Simulation summary

Formula	Space group	System	Theory	Result	experiment
K2MgF4	I4/mmm	-	r2SCAN meta-GGA	density 2.88 g/cm3; formation energy with respect to competing phases -3 meV/atom; crystal binding energy relative to isolated atoms 4.39 eV atom⁻¹	density 2.88 g/cm³ (pycnometry)
intermetallic CaIrSn₂	Cmcm	-	r2SCAN meta-GGA	average C_abs/V of a small sphere in water (λ = 700–1350 nm) 7.2 μm² per μm³; average C_abs/V of a small sphere in water (λ = 400–700 nm) 15.4 μm² per μm³	-
RbInBr2F2	P4/mmm	temperature: 300	Boltzmann equation in r2SCAN	average lattice thermal conductivity at 300 K from the Boltzmann transport equation with r2SCAN 1.47 W/mK	-
NaCl-type LaO	-	-	phonons alone in PBEsol, at 300 K	electron λ_mfp(300 K) 6.0 nm	-
SrPtBe	P213	-	r2SCAN meta-GGA	ΔEf -0.64 eV atom⁻¹	-
AgScS2	R-3m	-	r2SCAN+rVV10	average volume per atom 19.2 Å3/atom	-
Li₅S₂Cl	Imm2	-	r2SCAN meta-GGA	theoretical smallest direct gap 4.31 eV	-
BiMgSe2I	C2/m	-	r2SCAN+rVV10	ΔEf -0.89 eV atom⁻¹	-